Simulation summary

Calculations on AgPdZr [I4mm, no. 107] with AM05 yield a formation energy of -0.47 eV/atom. With MACE-MPA-0 (machine-learned potential), we obtain for Cu2HgSnS2TeSe [Cm] a formation energy of -0.25 eV/atom. Calculations on InSbTe4 [C2/m, no. 12] with HSE06 hybrid DFT (remark: doubtful: it includes the strain energy of another functional's geometry) yield a formation energy of -0.09 eV/atom. With optB88-vdW, we obtain for BaSr2SiO5 [Fmmm] (remark: doubtful: it includes the strain energy of another functional's geometry) a formation energy of -3.21 eV/atom. With DFT-LDA, we obtain for Cd4STe3 [C2/m, no. 12] (remark: doubtful: it includes the strain energy of another functional's geometry) a formation energy of -0.30 eV/atom. Calculations on BrCl3Li2Na2 [P4/mmm, no. 123] with r2SCAN meta-GGA yield a formation energy of -1.99 eV/atom. With PET-OMat-S (machine-learned potential), we obtain for AlY4Zn [P4/mmm, no. 123] a formation energy of -0.26 eV/atom. Calculations on Cl4Cs2Zn [I4/mmm, no. 139] with PBEsol+D3 yield a formation energy of -2.00 eV/atom. Measurements on Cl4Cs2Zn (Pnma) find a formation enthalpy of -1340.5 kJ/mol (298.2 K, solution calorimetry). Calculations on C2GaO6Rb [R-3, no. 148] with DFT-LDA yield a formation energy of -1.87 eV/atom. With optB86b-vdW, we obtain for BaCuMg [P4/nmm, no. 129] a formation energy of -0.06 eV/atom. Calculations on Al3Ba2InSe4Te4 [Pm, no. 6] with DFT (PBEsol) yield a formation energy of -1.01 eV/atom. With PET-OMat-S (machine-learned potential), we obtain for AgBaSi6 [P4/mmm, no. 123] a formation energy of 0.09 eV/atom. With DFT-LDA, we obtain for MgAg2Sn [P4/mmm] a formation energy of -0.15 eV/atom. Calculations on Rh4SbAs3Se4 [R3] with DFT (PBEsol) yield a formation energy of -0.59 eV/atom. With SCAN, we obtain for Al4Co3Ir [P4/mmm, no. 123] (remark: doubtful: it includes the strain energy of another functional's geometry) a formation energy of -0.78 eV/atom. Calculations on ScFe [Pm-3m] with HSE06 hybrid DFT yield a formation energy of 0.14 eV/atom. With DFT (PBEsol), we obtain for HgO6Zn5 [C2/m, no. 12] a formation energy of -1.11 eV/atom. Calculations on Al4AsBi2Sb [P2/m, no. 10] with DFT (PBEsol) yield a formation energy of 0.04 eV/atom. Calculations on MgYZn2In [I-4m2] with r2SCAN+SOC yield a formation energy of -0.38 eV/atom. With optPBE-vdW, we obtain for H3I3S3TiZr2 [Cm, no. 8] a formation energy of -1.11 eV/atom. Calculations on S7SeSn3Zr [P3m1, no. 156] with HSE06+D3(BJ) yield a formation energy of -0.91 eV/atom. With HSE06 hybrid DFT, we obtain for AlNbNi2 [P63/mmc, no. 194] (remark: doubtful: it includes the strain energy of another functional's geometry) a formation energy of -0.46 eV/atom. Calculations on AsPS4Sc6 [C2/m, no. 12] with DFT (PBEsol) yield a formation energy of -1.86 eV/atom. Calculations on CuGeSr2 [Amm2, no. 38] with PET-OMAD-S (machine-learned potential) yield a formation energy of -0.35 eV/atom.